thermal Rh ALD on Rh(111) using Rh(EtCp)(chd) and H$_2$O$_2$, doses: 10 Pa for 2 s then 100 Pa for 10 s, with 5 s purges, chd: 1,3-cyclohexadiene; a mean-field microkinetic model on RPBE//rev-vdW-DF2 (worse than guessing on published processes) (remark: this model missed its lab check; depends on steps whose barriers are unknown; the model has no sink for the precursor's carbon, so any that stays limits growth; no growth of Rh, with solid RhO2 favoured; that may be false, as this functional puts deposition too far uphill); net Rh atom uptake per ALD cycle at 200 °C: 0.00 atoms/nm²; net Rh atom uptake per ALD cycle at 300 °C: 0.00 atoms/nm²
thermal ALD of RhSi on silicon-terminated RhSi(011) (MnP structure type, b < a < c) with Rh(CH$_2$CHCH$_2$)$_3$ as the precursor followed by SiH$_3$Cl as the co-reactant, doses: 10 Pa for 2 s then 100 Pa for 10 s, with 5 s purges; a mean-field microkinetic model on rev-vdW-DF2 (worse than guessing on published processes) (remark: this model missed its lab check; growth from the precursor alone may be false; the precursor already loosens a ligand as it lands; the model has no sink for the precursor's carbon, so any that stays limits growth; some by-products' volatility is assumed; self-limited growth); net Rh atom uptake per ALD cycle at 200 °C: 3.3 atoms/nm²; net Si atom uptake per ALD cycle at 200 °C: 4.4 atoms/nm²; net Rh atom uptake per ALD cycle at 300 °C: 3.3 atoms/nm²; net Si atom uptake per ALD cycle at 300 °C: 4.4 atoms/nm²